Calculated properties

At the DFT-LDA level, Ti2Ba3O7 [No. 42] (remark: the same calculation in r2SCAN+rVV10 missed its lab check; functionals disagree over twofold along one direction; functionals disagree on how polar it is; the cell is polar, so this may be a frozen ferroelectric's response) shows a static dielectric constant ε_0 (at 0 K) of 178.0.
At the DFT-LDA level, Zr2Ca3O7 [No. 36] (remark: not checked against measurements) shows a static dielectric constant ε_0 (at 0 K) of 23.5.
At the DFT (PBEsol) level, Sr3Sn2O7 [Cmc21] (remark: not checked against measurements) shows a static dielectric constant ε_0 (at 0 K) of 16.2.
At the DFT-LDA level, orthorhombic CaTiO3 [Pnma] (remark: the same calculation in r2SCAN+rVV10 missed its lab check; functionals disagree over twofold along one direction; the soft mode is very sensitive to the pseudopotentials; r2SCAN+rVV10 overestimates undoped CaTiO3's permittivity) shows a static dielectric constant ε_0 (at 0 K) of 194.0.
At the r2SCAN+rVV10 with PBEsol's Born charges and ε∞ level, YAP (yttrium orthoaluminate) shows a static dielectric constant ε_0 (at 0 K) of 16.7.
According to DFT (PBEsol), orthorhombic perovskite strontium zirconate [No. 62] has a static dielectric constant ε_0 (at 0 K) of 37.3.
According to DFT-LDA, Sr2SnO4 (strontium orthostannate) [No. 138] has a static dielectric constant ε_0 (at 0 K) of 14.1.
According to DFT (PBEsol), Hf3Ba4O10 [No. 139] (remark: its symmetry isn't settled) has a static dielectric constant ε_0 (at 0 K) of 36.9.
At the DFT (PBEsol) level, Ti3Ca4O10 [No. 14] (remark: the same calculation in r2SCAN+rVV10 missed its lab check; the Ruddlesden-Popper cell can't hold tilts that may lower it) shows a static dielectric constant ε_0 (at 0 K) of 160.0.
According to DFT-LDA, CdTiO3 (cadmium titanate) [No. 33] (remark: the same calculation in r2SCAN+rVV10 missed its lab check; the cell is polar, so this may be a frozen ferroelectric's response) has a static dielectric constant ε_0 (at 0 K) of 162.0.
At the DFT (PBEsol) level, orthorhombic lanthanum scandate shows a static dielectric constant ε_0 (at 0 K) of 31.5.
According to DFT (PBEsol), AgNbO3 (silver niobate) [No. 14] (remark: the same calculation in r2SCAN+rVV10 missed its lab check) has a static dielectric constant ε_0 (at 0 K) of 60.9.
According to r2SCAN+rVV10 with PBEsol's Born charges and ε∞, orthorhombic strontium stannate [No. 62] has a static dielectric constant ε_0 (at 0 K) of 16.0.
At the r2SCAN+rVV10 with PBEsol's Born charges and ε∞ level, RbTaO3 (rubidium tantalate) [No. 38] (remark: this method missed its lab check; a very soft mode makes the permittivity uncertain along one axis; functionals disagree over twofold along one direction; functionals disagree on whether it's polar; the cell is polar, so this may be a frozen ferroelectric's response; one mode may be slightly unstable; the soft mode is very sensitive to the pseudopotentials) shows a static dielectric constant ε_0 (at 0 K) of 2040.0.